With PBEsol ΔSCF on HSE06+D3(BJ) geometries, we obtain for an O atom (bonded to 3 Hf at 2.04 to 2.16 Å; 3.1 Å from the defect's centre; 6.1 Å into the amorphous HfO2 from the other interface) at an O vacancy (charge 0; 6.4 Å into the amorphous HfO2 from the interface) in a stack of a-HfO2/1L-WSe2 heterostructure (remark: atoms' shifts narrowly missed their lab check; one small model of the interface) an O 1s core-level shift relative to the same atom in the defect-free structure of -0.04 eV, an initial-state component of the O 1s CLS vs. the same atom in the defect-free cell of -0.01 eV and an O 1s ΔBE, final-state part (with defect minus without, same atom) of -0.03 eV.

Calculations on an O atom (bonded to 4 Hf at 2.03 to 2.42 Å; 4.8 Å into the amorphous HfO2 from the interface) in a stack of a-HfO2 on a-In3GaZn2O8 with r2SCAN ΔSCF on HSE06 geometries (remark: atoms' shifts narrowly missed their lab check; one small model of the interface) yield an O 1s chemical shift from the average binding energy in the bulk-like region of the amorphous HfO2 of 0.23 eV.

With r2SCAN ΔSCF, we obtain for an O atom (neighbours In at 2.08 Å (which has 5 O), In at 2.23 Å (6 O), In at 2.24 Å (5 O), In at 2.28 Å (6 O)) in amorphous In-Zn-O with In:Zn = 2:1 (no defects, quench #3) (remark: not checked against measurements; a learned potential made the glass) an O 1s BE shift vs. mean O BE of the defect-free film of 0.00 eV.

With HSE06 ΔSCF on r2SCAN geometries, we obtain for an O atom (of a hydroxyl; neighbours In at 2.19 Å (which has 6 O), In at 2.22 Å (6 O); H at 0.974 Å; 0.97 Å from the defect) at interstitial H (charge -1; as a hydroxyl; nearest metals Zn at 2.6 Å, Zn at 2.6 Å, In at 2.7 Å, In at 2.7 Å and Zn at 3.0 Å) in amorphous In-Zn-O with In:Zn = 1:1 (remark: a learned potential made the glass; it may ionize in a larger cell; metals trap two of the electrons, and in HSE06 such forms are almost never as stable as charge +1; includes a lasting rearrangement of the glass; without the cell's charged background, about 0.2 eV higher per unit of positive charge) an O 1s BE shift vs. mean O BE of the defect-free film of 0.83 eV.